Calculated properties

## Y6ScAlN8 (P2/m)
SevenNet-l3i5 (machine-learned potential) results
remark: without LO-TO splitting
highest-frequency Γ mode without LO–TO splitting: 587 1/cm

## In5Ga2N7 (R3m)
GFN1-xTB (tight binding) results
remark: without LO-TO splitting
highest-frequency Γ mode without LO–TO splitting: 482 1/cm

## BaAg4As2 (#166)
SevenNet-l3i5 (machine-learned potential) results
remark: without LO-TO splitting
highest-frequency Γ mode without LO–TO splitting: 140 1/cm

## Cu3Nb4 (#139)
PET-OMAD-S (machine-learned potential) results
remark: without LO-TO splitting
highest-frequency Γ mode without LO–TO splitting: 236 1/cm

## Ni3SbI3 (Pm)
PET-OMat-S (machine-learned potential) results
remark: without LO-TO splitting
highest-frequency Γ mode without LO–TO splitting: 236 1/cm

## Mn5Ta4Ti (#123)
DFT-HSE06 results
remark: without LO-TO splitting
highest-frequency Γ mode without LO–TO splitting: 368 1/cm

## GaMo3Nb3Ge (#146)
DFT-PBEsol results
remark: without LO-TO splitting
highest-frequency Γ mode without LO–TO splitting: 274 1/cm

## Hf2Zr2CN3 (R-3m)
PET-MAD-S 1.6 (machine-learned potential) results
remark: without LO-TO splitting
highest-frequency Γ mode without LO–TO splitting: 557 1/cm

## NiCo3Mn4 (#139)
rVV10 results
remark: without LO-TO splitting
highest-frequency Γ mode without LO–TO splitting: 297 1/cm

## SnMgPbS3 (#156)
PET-OMAD-S (machine-learned potential) results
remark: without LO-TO splitting
highest-frequency Γ mode without LO–TO splitting: 274 1/cm

## C10H8Br2Cl2N2Pd (#2), 0.5 GPa
HSE06+D3(BJ) results
remark: without LO-TO splitting
highest-frequency Γ mode without LO–TO splitting: 3249 1/cm

## Pd5La (#216)
SevenNet-0 (machine-learned potential) results
remark: without LO-TO splitting
highest-frequency Γ mode without LO–TO splitting: 259 1/cm

## NiNb (#51)
DFT-PBEsol results
remark: without LO-TO splitting
highest-frequency Γ mode without LO–TO splitting: 251 1/cm

## BaYLiTe3 (P21/m)
MACE-MPA-0 (machine-learned potential) results
remark: without LO-TO splitting
highest-frequency Γ mode without LO–TO splitting: 336 1/cm

## Mo2Ta5 (#166)
PET-OMat-S (machine-learned potential) results
remark: without LO-TO splitting
highest-frequency Γ mode without LO–TO splitting: 210 1/cm

## GaAl3P4 (Pmm2), -0.75% biaxial strain in the (100) plane
GAM results
remark: without LO-TO splitting
highest-frequency Γ mode without LO–TO splitting: 446 1/cm

## InAuSr2 (#38)
MACE-MPA-0 (machine-learned potential) results
remark: without LO-TO splitting
highest-frequency Γ mode without LO–TO splitting: 124 1/cm

## Ni2MoNbTi4 (#123)
SevenNet-l3i5 (machine-learned potential) results
remark: without LO-TO splitting
highest-frequency Γ mode without LO–TO splitting: 220 1/cm

## LuAuAg (I4mm)
DFT-PBEsol results
remark: without LO-TO splitting
highest-frequency Γ mode without LO–TO splitting: 150 1/cm

## Li7Rh (#225)
DFT-PBEsol results
remark: without LO-TO splitting
highest-frequency Γ mode without LO–TO splitting: 479 1/cm

## LaP2 (Fm-3m)
HSEsol results
remark: without LO-TO splitting
highest-frequency Γ mode without LO–TO splitting: 201 1/cm

## MnNiSe2O8 (P-3m1)
HSE12s results
remark: not the ground state; without LO-TO splitting
highest-frequency Γ mode without LO–TO splitting: 1019 1/cm

## SrNiPdSi (P-6m2)
PET-OMat-S (machine-learned potential) results
remark: without LO-TO splitting
highest-frequency Γ mode without LO–TO splitting: 312 1/cm

## P2Ir2O7 (#227)
MACE-MPA-0 (machine-learned potential) results
remark: without LO-TO splitting
highest-frequency Γ mode without LO–TO splitting: 744 1/cm

## W4TiSi3C8 (#156)
PET-MAD-S 1.6 (machine-learned potential) results
remark: without LO-TO splitting
highest-frequency Γ mode without LO–TO splitting: 765 1/cm

## CrTe2, sheet
DFT (LDA) results
remark: without LO-TO splitting
highest-frequency Γ mode without LO–TO splitting: 238 1/cm

## Ga4C2SSe (#82)
PET-OMat-S+D3(BJ) (machine-learned potential) results
remark: without LO-TO splitting
highest-frequency Γ mode without LO–TO splitting: 691 1/cm

## SbBPAs (#160)
PET-OMAD-S (machine-learned potential) results
remark: without LO-TO splitting
highest-frequency Γ mode without LO–TO splitting: 787 1/cm

## Mo2V5 (#139)
DFT-PBEsol results
remark: without LO-TO splitting
highest-frequency Γ mode without LO–TO splitting: 293 1/cm

## In2Lu (#191)
MACE-MPA-0 (machine-learned potential) results
remark: without LO-TO splitting
highest-frequency Γ mode without LO–TO splitting: 141 1/cm

## ScLuS2 (#164)
PET-OMat-S (machine-learned potential) results
remark: without LO-TO splitting
highest-frequency Γ mode without LO–TO splitting: 350 1/cm

## Pb2CdMgCs4 (#12)
SOGGA results
remark: without LO-TO splitting
highest-frequency Γ mode without LO–TO splitting: 264 1/cm